We ran r2SCAN on AgPt$_{2}$Pd (space group R-3m) and found that its calculated E$_{g}$ (with SOC) is 0.00 eV.
We ran r2SCAN on CuUAsN (space group P4/nmm) and found that its calculated E$_{g}$ (with SOC) is 0.00 eV.
When SrAu4Sn (space group C2/m) is calculated with r2SCAN, the calculated E$_{g}$ (with SOC) is 0.00 eV.
We ran r2SCAN+rVV10 on La$_{4}$GeTe$_{3}$ (space group I4/mmm) and found that its calculated E$_{g}$ (with SOC) is 0.00 eV.
We ran r2SCAN on Sn$_{6}$Nb$_{6}$Y (space group Immm) and found that its calculated E$_{g}$ (with SOC) is 0.00 eV.
When SnGaPd$_{2}$Ba (space group P4/nmm) is calculated with r2SCAN, the calculated E$_{g}$ (with SOC) is 0.00 eV.
When Mg2RhSn (space group P63/mmc) is calculated with r2SCAN, the calculated E$_{g}$ (with SOC) is 0.00 eV.
When IrRhNi$_{2}$ (space group Cm) is calculated with r2SCAN, the calculated E$_{g}$ (with SOC) is 0.00 eV.
We ran r2SCAN on SnMoNb$_{6}$ (space group Pm-3) and found that its calculated E$_{g}$ (with SOC) is 0.00 eV.
When Ir$_{2}$CaSrN$_{2}$ (space group P-4m2) is calculated with HSE06, the calculated E$_{g}$ (with SOC) is 0.00 eV.
We ran r2SCAN on CuIr$_{5}$La$_{8}$ (space group I-4) and found that its calculated E$_{g}$ (with SOC) is 0.00 eV.
We ran r2SCAN on Sc13Sn2 (space group P-1) and found that its calculated E$_{g}$ (with SOC) is 0.00 eV.
When V12PdPt3 (space group Pmmm) is calculated with r2SCAN, the calculated E$_{g}$ (with SOC) is 0.00 eV.
When IrMnSb$_{6}$ (space group C2/m) is calculated with r2SCAN+rVV10, the calculated E$_{g}$ (with SOC) is 0.00 eV.
When Ca1 Na2 Sn1 Te4 (space group P2/m) is calculated with HSE06, the calculated E$_{g}$ (with SOC) is 0.00 eV.
When AlIr$_{4}$Mg$_{2}$Si$_{3}$ (space group P-4m2) is calculated with r2SCAN, the calculated E$_{g}$ (with SOC) is 0.00 eV.